DFT results

Sb2SiSe5 in P-3m1 was studied in r²SCAN+rVV10, where its net magnetic moment equals 0.00 μB/atom. BaYGe2 in P21/c (no spin) was studied in r²SCAN, where its volume equals 28.2 Å³/atom. Within r²SCAN, BaIn2Se6Zr in No. 14 is found to have a net magnetic moment of 0.00 μB/atom. MnO5Zn4 in No. 160 was studied in LDA+U, where its twist of the spin spiral, by the generalised Bloch theorem equals 371 ° per nm.